Calculated properties

r2SCAN+rVV10 predicts that the reaction Hf(MeCp)2Me2 → Hf(MeCp)2Me* + Me* (Hf(MeCp)2Me2 = dimethylbis(methylcyclopentadienyl)hafnium) on amorphous Al2O3 film surface with an areal OH density of 7.2/nm² (A = 2.22 nm² per cell) (remark: not checked against measurements; one patch of a glass that a learned potential made; the slab has a lower form) has a reaction energy (from the separated reactants to the adsorbed products, with the surface annealed) of -0.42 eV.
CCSD(T)//ωB97X-D3(BJ) gives the gas-phase dissociative ionization e⁻ + InH2(NMe3) → InH2⁺ + NMe3 + 2 e⁻ (remark: not checked against measurements) a thermochemical threshold energy at 0 K of 7.52 eV.
ωB97X-D3(BJ) gives gaseous Nb(NMe2)5⁻ (doublet, anion of: pentakis(dimethylamido)niobium) a Hirshfeld charge on the Nb atom of 0.79 e, a least positive Hirshfeld charge on one dimethylamido ligand of -0.38 e, a most positive Hirshfeld charge on one dimethylamido ligand of -0.33 e, a Hirshfeld spin population on the Nb atom of 0.78, a lowest Hirshfeld spin population on one dimethylamido ligand of 0.01 and a highest Hirshfeld spin population on one dimethylamido ligand of 0.07.
HSE06 on r2SCAN geometries gives a Zn atom (neighbours O at 1.95, 1.98 and 2.08 Å; nearest metal Zn at 2.77 Å; 1.77 Å from the defect) with the most spin in its sphere at an O vacancy (charge +1; the missing O was bonded to 1 In, 1 Ga and 2 Zn; nearest metals Zn at 1.8 Å, Zn at 1.8 Å, In at 2.6 Å, Ga at 2.9 Å and Zn at 3.5 Å) in amorphous In-Ga-Zn oxide (In:Ga:Zn = 5:1:6) (remark: not checked against measurements; a learned potential made the glass; it may ionize in a larger cell; the isotropic part lacks core polarization; this form is never the stable one in HSE06) an isotropic ⁶⁷Zn hyperfine coupling of 268 MHz, a principal ⁶⁷Zn hyperfine value (smallest in size) of 258 MHz, a principal ⁶⁷Zn hyperfine value (middle in size) of 261 MHz and a principal ⁶⁷Zn hyperfine value (largest in size) of 286 MHz.
ωB97X-D3(BJ) gives gaseous TeH(OMe)⁺ (doublet, cation of: hydrido(methoxo)tellurium) a zero-point energy of 1.327 eV, a lowest harmonic wavenumber of 25 cm-1 and a highest harmonic wavenumber of 3207 cm-1.
r2SCAN+rVV10//rev-vdW-DF2 predicts that the reaction AlCl* + H* → Al* + HCl* on Al/Ir-terminated IrAl(110) (remark: this method puts whole depositions too far uphill) has a reaction energy (each species adsorbed separately) of 2.70 eV.
ωB97M-V//PBE0-D3(BJ) gives the gas-phase reaction Fe(iPr-amd)2 + NH3 → Fe(NH2)(iPr-amd) + HiPr-amd (iPr-amd: N,N'-diisopropylacetamidinato) (remark: not checked against measurements) a reaction enthalpy at 298 K of 87.5 kJ/mol, a Gibbs energy of reaction at 298 K and 1 bar of 66 kJ/mol, a Gibbs energy of reaction at 500 K and 1 bar of 49 kJ/mol and a Gibbs energy of reaction at 700 K and 1 bar of 32 kJ/mol.
hybrid DFT (HSE06) gives a Si dangling bond (backed by two O and one Ge) near the interface of SiO2 on Ge(001) (1.1 Å into the amorphous SiO2 from interface 2, total charge +1, reaction: Si-H + H in a bond of the channel → bare Si + H2) (remark: one path at one site in one model; the bonds that change differ from those named; more than one step, with one saddle converged; this method missed its lab check) a forward barrier of 1.91 eV and a reverse barrier of 2.33 eV.
transition-state theory on rev-vdW-DF2//r2SCAN+rVV10 gives the reaction [C4H9S]* + Ru(tmm)(CO)3 → [C4H9S]Ru(tmm)(CO)2* + CO (Ru(tmm)(CO)3 = tricarbonyl(trimethylenemethane)ruthenium) at a full inhibitor layer of butanethiol (bound by BuSH → C4H9S* + ½ H2; 5.4 per nm²) on bare Pt(111) slab (in-plane cell area 1.67 nm², pressure of the gas 10 Pa) (remark: not checked against measurements; from a constrained structure, not a true saddle; with estimated vibrations) a log10 of the rate constant of the reaction from the adsorbed state in s⁻¹ (250 °C) of -38.4.
DFT (PBEsol) predicts that cubic Fe (Im-3m, cubic) (pure shear stress on the (110) plane in the [1-10] direction) has a strain normal to the plane (at 21% shear strain) of 2.8 % and a strain normal to the plane (at 24.5% shear strain) of 3.7 %.
hybrid DFT (HSE06) gives hydrogen interstitial near the heterointerface of an amorphous Al2O3 film on amorphous SiO2 (4.9 Å from interface 2 in a-Al2O3, bonded to 1 O for q = +1 and to 2 Al for q = -1) (remark: one site in one model; includes a wider rearrangement of the stack; not converged with the cell's size; this method missed its lab check; includes rebonding) a mass-weighted displacement ΔQ between the charge states (+1/-1) of 20.6 amu^½ Å.
DFT (r2SCAN) gives a Zn atom (bonded to 4 O; 3.87 Å from the defect) at interstitial H (charge -1; as a hydroxyl; nearest metals Ga at 2.4 Å, Ga at 2.4 Å, In at 2.6 Å, In at 2.6 Å and Ga at 3.0 Å) in amorphous In-Ga-Zn oxide (In:Ga:Zn = 1:3:2) (remark: such values missed their lab check; a learned potential made the glass; it may ionize in a larger cell; metals trap two of the electrons, and in HSE06 such forms are almost never as stable as charge +1) a quadrupole coupling C_Q of ⁶⁷Zn of -23.0 MHz and a field-gradient asymmetry η of 0.47.
ωB97M(2)//PBE0-D3(BJ) predicts that the gas-phase reaction Ag(OtBu) → Ag(OH) + Me2C=CH2 (remark: not checked against measurements) has a reaction enthalpy at 298 K of 68.5 kJ/mol.
rev-vdW-DF2//r2SCAN+rVV10 predicts that the reaction BH3(g) → BH2* + H* (dissociative adsorption; BH2 goes to the Sb atom and H to the Si atom) at the two atoms of one dimer (bare Si and bare Sb) on clean Si(001)-2×1 (2.36 nm² cell) (remark: not checked against measurements; other bonds change too) has a reaction energy (from the separated reactants to the product) of -1.40 eV.
r2SCAN ΔSCF on r2SCAN+rVV10 geometries predicts that a Cl atom (bonded to Zr, and to Ir of the surface; one of 2 alike) of intact adsorbed ZrCl4 on Ir(111), with a quarter layer of O in fcc hollows (2×2) (coverage 0.98 per nm²) (remark: not checked against measurements) has a core-level Cl 2p3/2 binding-energy shift (relative to Cl bonded to Zr in gaseous ZrCl4, after adding the adsorbate-free surface's work function) of -2.07 eV, an initial-state part of the Cl 2p3/2 shift (relative to Cl bonded to Zr in gaseous ZrCl4, after adding the adsorbate-free surface's work function) of 0.48 eV and a final-state (screening) part of the Cl 2p3/2 shift (relative to Cl bonded to Zr in gaseous ZrCl4, after adding the adsorbate-free surface's work function) of -2.55 eV.
r2SCAN+rVV10 gives the reaction N-H* + Si3H8 → N-SiH(SiH3)2* + H2 on amorphous Si3N4 with 4.3 NH2 and 4.3 NH per nm² (1.16 nm² cell) (remark: its edge-sharing tetrahedra may be unusually reactive; one patch of a glass that a learned potential made; the slab has a lower form) a length of the new Si-N bond in the product of 1.73 Å and a length of the new H-N bond in the product of 1.01 Å.
DFT (r2SCAN) predicts that an O atom (bonded to 1 Ga and 2 Zn; 2.77 Å from the defect) at interstitial H (charge -1; as a hydroxyl; nearest metals Ga at 2.2 Å, In at 2.5 Å, Zn at 2.6 Å, Ga at 2.7 Å and Ga at 2.8 Å) in InGaZnO4 quenched into the amorphous state at 3 K ps⁻¹ (remark: not checked against measurements; a learned potential made the glass; it may ionize in a larger cell; metals trap two of the electrons, and in HSE06 such forms are almost never as stable as charge +1; includes a lasting rearrangement of the glass; without the cell's charged background, about 0.2 eV higher per unit of positive charge; with the core hole its sign may differ) has an initial-state O 1s binding-energy shift (relative to its element's mean in the defect-free film) of -0.33 eV and an initial-state O 1s binding-energy shift (relative to the same atom without the defect) of 0.10 eV.
transition-state theory on ωB97M(2)//PBE0-D3(BJ) predicts that the gas-phase reaction AlH2(NHtBu) → AlH + tBuNH2 (remark: not checked against measurements) has a log10 of the high-pressure rate constant in s⁻¹ (200 °C) of -18.5, a log10 of the high-pressure rate constant in s⁻¹ (300 °C) of -12.9 and a log10 of the high-pressure rate constant in s⁻¹ (400 °C) of -9.0.
ωB97X-D3(BJ) gives gaseous NbOF3⁺ (doublet, cation of: trifluorooxoniobium) a Hirshfeld charge on the Nb atom of 1.42 e, a Hirshfeld charge on the O atom of -0.06 e, a Hirshfeld charge on each F atom of -0.12 e, a Hirshfeld spin population on the Nb atom of 0.04, a Hirshfeld spin population on the O atom of 0.92 and a Hirshfeld spin population on each F atom of 0.00.
PBEsol on rescaled r2SCAN geometries gives cleavage along the (11-20) plane of rhombohedral LiNbO3 (R3c, rhombohedral) (LiNbO3-type structure, a corrugated cut whose sides interlock by 0.73 Å, with O outermost on both sides) (remark: not checked against measurements; this cut was chosen for its relaxed work, and a flat one may break fewer bonds) a rigid work of separation (both faces together, unrelaxed) of 3.80 J/m² and a peak traction (in rigid separation, estimated at r2SCAN's peak opening) of 25.6 GPa.
HISS predicts that the F_O defect in a-Ga-Zn-O (Ga/Zn = 5/1) (3-fold O site, pre-defect bonds to Ga of 1.83/1.84/1.92 Å) (remark: a learned potential made the glass; not checked against measurements; one site in one model) has a reaction energy of filling the O vacancy (negative if favourable) (from ½F2, charge 0 when empty and +1 when filled, Fermi level at the conduction band minimum) of -2.25 eV and a reaction energy of filling the O vacancy (negative if favourable) (from ½F2, charge +2 when empty and +1 when filled, Fermi level at the conduction band minimum) of -5.72 eV.
r2SCAN ΔSCF on r2SCAN+rVV10 geometries predicts that a surface Mo atom (bonded to 10 Mo, and to Cl and Al of the adsorbate; 0.1 Å above the adsorbate-free surface's top heavy atom) beside reacted AlMe2Cl (split into C2H6Al (on Mo) and Cl (on Mo)) on Mo(110) (clean surface) (areal coverage of 0.89 per square nanometer) (remark: its lab check passed, but had no case like this; other products may be lower) has a core-level Mo 3d5/2 binding energy (from the Fermi level, calibrated to one measured line) of 227.78 eV, a core-level Mo 3d5/2 binding-energy shift (relative to the substrate's own line) of -0.12 eV, an initial-state part of the Mo 3d5/2 shift (relative to the substrate's own line) of -0.02 eV and a final-state (screening) part of the Mo 3d5/2 shift (relative to the substrate's own line) of -0.10 eV.
ωB97X-D3(BJ) predicts that the oxidative addition Ir(CH2CHCH2)(CO)2(g) + HCl(g) → IrH(CH2CHCH2)Cl(CO)2(g) has a Hirshfeld charge on the Ir in the first reactant of 0.00 e, a Cl-H distance (reacting bond in the second reactant) of 1.28 Å, a Cl-H Mayer bond order (reacting bond in the second reactant) of 0.99 and a Hirshfeld charge on the Cl in the second reactant of -0.13 e.
DFT (r2SCAN) predicts that polar orthorhombic HfO2 (space group Pca2_1) with 6.25% of the cations replaced by La and 6.25% by Ta (fully relaxed, single Hf28La2Ta2O64 SQS) (remark: not checked against measurements) has a mean optical permittivity of 4.76.
DFT (r2SCAN) gives an In atom (bonded to 6 O at 2.07 to 2.33 Å) in In-Zn-O in the amorphous phase (In:Zn at. ratio 5:1) (quenched structure 2, no defects) (remark: such values missed their lab check, which had only other elements; a learned potential made the glass) a quadrupole coupling C_Q of ¹¹⁵In of -185 MHz and a field-gradient asymmetry η of 0.61.
TASK on r2SCAN geometries predicts that SnO2 (P42/mnm) doped on the O site at an atomic ratio F/(F+O) of 3.12% (1.7×10²¹ cm⁻³) (neutral dopants in a periodic supercell, undoped r2SCAN lattice parameters, without SOC) (remark: the same calculation in HSE06 missed its lab check) has a rise of the absorption edge (undoped host with as many electrons in rigid bands) of 1.736 eV, an optical effective mass (undoped host with as many electrons in rigid bands) of 0.458 m_e and a unscreened plasma energy (undoped host with as many electrons in rigid bands) of 2.28 eV.
rev-vdW-DF2 predicts that the reaction MoO2Cl2* + Si* → MoO2Cl* + SiCl* on Si-terminated tetragonal MoSi2(112) precovered with 16.9 Si per nm² (in-plane cell area 1.24 nm²) (remark: this method missed its lab check on clean surfaces' barriers; the surface itself rearranges; the layer rearranges into a lower form than its reference; the layer has a lower arrangement that the search missed; the barrier may be too low, as DFT didn't follow the whole path; DFT didn't follow the whole path) has an activation barrier from the separately adsorbed reactants of 0.18 eV.
DFT (r2SCAN) predicts that an O atom (bonded to 1 In, 1 Ga and 1 Zn at 1.82 to 2.13 Å) in amorphous In-Ga-Zn oxide (In:Ga:Zn = 2:3:1) (defect-free, quenched sample 1) (remark: such values missed their lab check; a learned potential made the glass) has a quadrupole coupling C_Q of ¹⁷O of 4.84 MHz and a field-gradient asymmetry η of 0.68.
r2SCAN+rVV10 on rescaled rev-vdW-DF2 geometries gives a single Ni_Co defect in the first atomic layer of CoSi2(110) (Co/Si termination) (remark: the same calculation in rev-vdW-DF2 missed its lab check on pure metals) a substitution energy (Ni taken from ferromagnetic solid Ni, Co returned to ferromagnetic solid Co) of -0.37 eV and a segregation energy (from the like site 3.8 Å deep, negative if this site is favored) of -0.20 eV.
transition-state theory on optB88-vdW//r2SCAN+rVV10 predicts that the reaction O-H* + HfCl4 → O-HfCl3* + HCl at a full inhibitor layer of trimethoxy(propyl)silane (bound by Si(nPr)(OMe)3 + H* → SiC5H13O2* + CH4O; 2.8 per nm²) on amorphous SiO2 film surface with an areal OH density of 4.1/nm² (in-plane cell area 1.45 nm², pressure of the gas 10 Pa) (remark: not checked against measurements; one patch of a glass that a learned potential made; the separated products may be too high; the slab has a lower form; with estimated vibrations) has a Arrhenius activation energy of desorption of the gaseous product (250 °C) of 0.59 eV and a log10 of the rate constant of desorption of the gaseous product in s⁻¹ (250 °C) of 9.9.
ωB97M(2)//PBE0-D3(BJ) predicts that the gas-phase reaction HfCp(NH2)3 → HfCp(NH2)2 + NH2 (remark: not checked against measurements) has a bond dissociation enthalpy at 298 K of 429.6 kJ/mol.
ωB97M-V//ωB97X-D3(BJ) predicts that the gas-phase ion-pair formation e⁻ + SnMe2I → SnMe2⁺ + I⁻ + e⁻ (remark: not checked against measurements) has a thermochemical threshold energy at 0 K of 6.49 eV.